Formula & Space group & Case & Functional & ΔE (vs. P4mm phase) [meV atom⁻¹] \\
\hline
cubic PbTiO3 & Pm-3m & started as Pmmm & DFT (PBE) & 38.23 \\
BaTiO3 & Amm2 & - & rSCAN & -0.46 \\